{"formula": "cubic KTaO₃", "xc": "hybrid DFT (HSE06)", "calculated widest gap near the Fermi level [eV]": 3.531, "calculated gap between filled and empty levels [eV]": 3.531, "experimental value": "band gap 3.57 eV (cubic perovskite, electroreflectance)"}
{"formula": "Sr2CuO3", "sg": "Immm", "case": "La substituting for Sr, 1 in 10", "xc": "DFT (r2SCAN)", "lattice constant a [Å]": 3.492, "lattice constant b [Å]": 3.944, "lattice constant c [Å]": 12.66, "mean distance from the doped site to its 7 nearest neighbours [Å]": 2.521, "change in volume per atom [%]": 0.452}
{"formula": "tetragonal Ti₈FeCoRh₂", "sg": "I4/mmm", "xc": "SevenNet-0 (machine-learned potential)", "shear modulus (Hill average) [GPa]": 34.92, "Young's modulus (Hill average) [GPa]": 98.02, "highest zone-centre vibration of the computed cell [cm⁻¹]": 235.7, "energy of mixing from Ti4CoRh and Ti4FeRh in the P4/mmm structure [meV/atom]": 2.264, "Poisson's ratio (Hill average)": 0.403, "longitudinal speed of sound in a polycrystal [km/s]": 5.766}
{"formula": "Ti6C5F", "sg": "C2/m", "case": "neutral C vacancy (site 2 of 3), 36-atom cell", "xc": "DFT-PBEsol", "density of states within about 0.4 eV of the Fermi level [states/eV per atom]": 0.346}